compound	case	method	remark	vertical ionization energy [eV]	AIE [eV]	EA (vertical) [eV]	adiabatic electron affinity (EA_a) [eV]	anion vertical electron detachment energy (VEDE) [eV]
gaseous SnOCl2	name: dichlorooxotin	B2GP-PLYP-D3(BJ)//ωB97X-D3(BJ)	not checked against measurements	10.49	10.03	1.67	2.79	4.16